Calculated properties

r²SCAN run on W (Im-3m), ordered alloy with Sb on 1 of 16 W sites, neutral W15Sb cell of symmetry Pm-3m, in tension along [100], other stresses relaxed finished: lateral strain in the [010] direction at 1% elongation = -0.3 %, lateral strain in the [010] direction at 2.5% elongation = -0.8 %, lateral strain in the [010] direction at 5% elongation = -1.5 %, lateral strain in the [010] direction at 7.5% elongation = -2.3 %, lateral strain in the [010] direction at 10% elongation = -3.1 %, lateral strain in the [010] direction at 12.5% elongation = -3.9 %
r²SCAN run on cubic AlAs (No. 216), compression ∥ [110], all other σij = 0 finished: lateral strain ε_lat normal to the plane containing the load axis and [001] at 12% longitudinal compressive strain = 0.3 %
r²SCAN run on BeSe (F-43m), in tension along [111], other stresses relaxed finished: ε_trans (⊥ load, ⊥ [1-10]) at ε_axial = +13.8% = -1.3 %, ε_trans (⊥ load, ⊥ [1-10]) at ε_axial = +15% = -1.3 %
r²SCAN run on hexagonal InP (No. 186), hexagonal wurtzite, tensile loading parallel to [2-1-10], cell otherwise free to deform finished: lateral strain in the [0001] direction at 28.1% elongation = -7.3 %
r²SCAN run on Ru (P63/mmc), ordered alloy with Li on 1 of 16 Ru sites, neutral Ru15Li cell of symmetry P-6m2, in tension along [0001], other stresses relaxed (remark: run without spin, though a magnetic state lies lower at the highest stress) finished: lateral strain in the [2-1-10] direction at 1% elongation = -0.2 %, lateral strain in the [2-1-10] direction at 2.5% elongation = -0.6 %, lateral strain in the [2-1-10] direction at 5% elongation = -1.1 %, lateral strain in the [2-1-10] direction at 7.5% elongation = -1.5 %, lateral strain in the [2-1-10] direction at 10% elongation = -1.9 %, lateral strain in the [2-1-10] direction at 12.5% elongation = -2.3 %
r²SCAN run on Cu (No. 225), ordered alloy with Mn on 1 of 16 Cu sites, Cu15Mn (neutral, Im-3m), loaded in tension along [110] with the transverse and shear stresses relaxed finished: lateral strain in the [001] direction at 1% elongation = -0.8 %, lateral strain in the [001] direction at 2.5% elongation = -2.1 %, lateral strain in the [001] direction at 5% elongation = -4.5 %, lateral strain in the [001] direction at 6.2% elongation = -5.8 %, lateral strain in the [001] direction at 6.9% elongation = -6.6 %, lateral strain in the [001] direction at 7.5% elongation = -7.3 %
r²SCAN run on cubic Mo3Al (No. 223), structure type Cr3Si, tensile axis ∥ [100], other σij = 0 finished: lateral strain in the [010] direction at 1% elongation = -0.2 %, lateral strain in the [010] direction at 2.5% elongation = -0.5 %, lateral strain in the [010] direction at 5% elongation = -1.0 %, lateral strain in the [010] direction at 7.5% elongation = -1.4 %, lateral strain in the [010] direction at 10% elongation = -1.8 %, lateral strain in the [010] direction at 12.5% elongation = -2.2 %